Crystal	Space group	Case	Method	Remark	Result
NiSi (nickel monosilicide)	Pnma	Br bound to the Si vacancy, Br next to 6 Ni and 2 Si	r²SCAN+rVV10 on rescaled r²SCAN geometries	not checked against measurements; the small cell strains the interstitial, raising its energy	E_b of interstitial Br to the vacancy (no ZPE, E_b > 0 for attraction) 4.13 eV; zero-point-corrected vacancy binding energy E_bind of interstitial Br (ZPE from r2SCAN, positive when binding is favorable) 4.13 eV
[Fe(C6H6NO6)(H2O)2] (solvent: water)	-	distorted octahedral, sextet, ligand bound by 1 amine N and 3 carboxyl O; ligand, in any protonation state: nitrilotriacetate	B3LYP-D4/C-PCM with no outer waters	-	d_min(Fe–O_carboxyl) 1.969 angstrom; maximum Fe–O(carboxyl) bond distance 1.974 angstrom; bond distance between the iron centre and the ligand's amine N atom 2.241 angstrom; distance from Fe to the nearest coordinated water oxygen 2.082 angstrom; longest Fe–water bond distance 2.119 angstrom
amorphous In-Ga oxide (In:Ga = 2:1)	-	14 O atoms (those within 4 Å of the defect) at an O vacancy (charge +2; the missing O was bonded to 1 In and 2 Ga; nearest metals Ga at 2.1 Å, In at 2.2 Å, Ga at 2.6 Å, Ga at 2.8 Å and In at 3.6 Å)	DFT-r2SCAN	not checked against measurements; a learned potential made the glass; includes a lasting rearrangement of the glass; without the cell's charged background, about 0.2 eV higher per unit of positive charge	mean O 1s binding energy shift in the initial-state approximation, relative to the same atoms without the defect 0.11 eV
Er-substituted m-phase Hf0.5Zr0.5O2 (P21/c) with an Er cation fraction of 6.25% and a compensating O-vacancy fraction of 1.56%	-	clamped to the polar phase's (001) plane at +2% biaxial strain, in its own lowest orientation, one quasi-random Hf15Zr15Er2O63 cell	HSE06 on r²SCAN+rVV10 geometries	not checked against measurements; 4f levels left out	energy of the highest filled state with respect to the polar Pca2_1 film's, with the anions as the alignment reference 0.10 eV; conduction band minimum relative to that of the polar Pca21 film (aligned at the anions) 0.42 eV
Ir (iridium)	Fm-3m	pair of substitutional manganese (replacing iridium) and interstitial nitrogen atoms, 108-site supercell, 1.80 Å apart, sharing no host neighbours, N beside 3 Ir	DFT-r2SCAN	-	nearest N–Ir separation 1.91 angstrom
ZnO	P63mc	wurtzite structure, in compression along [2-1-10], other stresses relaxed	DFT-r2SCAN	-	bond distance r_Zn–O (bond stretched most by the load, compressive strain 0%) 1.973 angstrom; bond distance r_Zn–O (bond stretched most by the load, compressive strain 0.8%) 1.971 angstrom; bond distance r_Zn–O (bond stretched most by the load, compressive strain 2%) 1.970 angstrom; bond distance r_Zn–O (bond stretched most by the load, compressive strain 4%) 1.967 angstrom; bond distance r_Zn–O (bond stretched most by the load, compressive strain 6%) 1.965 angstrom; bond distance r_Zn–O (bond stretched most by the load, compressive strain 8%) 1.964 angstrom
CuAu-I ordered In0.5Ga0.5As	-	In-on-As antisite (In_As), In and Ga in alternate (001) planes (the real alloy is mostly random), charge +2	DFT-r2SCAN	such values missed their lab check; the ground state's spin is unsure; one k-point can split like atoms by about 0.3 eV	As 3d binding-energy shift from the defect-free crystal in the initial-state approximation (average of 2 atoms 3.8 Å from the defect center) 0.53 eV; As 3d binding-energy shift from the defect-free crystal in the initial-state approximation (average of 2 atoms 3.9 Å from the defect center) 0.31 eV; As 3d binding-energy shift from the defect-free crystal in the initial-state approximation (average of 2 atoms 4.1 Å from the defect center) 0.66 eV; As 3d binding energy shift relative to defect-free bulk in the initial-state approximation (single atom 4.3 Å from the defect centre) 0.27 eV; As 3d binding energy shift relative to defect-free bulk in the initial-state approximation (single atom 4.4 Å from the defect centre) 0.35 eV; As 3d binding-energy shift from the defect-free crystal in the initial-state approximation (average of 2 atoms 4.5 Å from the defect center) 0.54 eV
diamond cubic silicon	-	substitutional B paired with substitutional N (B_Si–N_Si), net spin 0 μB at charge 0 and 1 μB at charge -1	DD-r²SCAN	such values missed their lab check	emission linewidth at 0 K for electron capture by the 0 charge state 0.10 eV; 0 K emission peak width (FWHM) for capture of a VBM hole by the -1 charge state 0.13 eV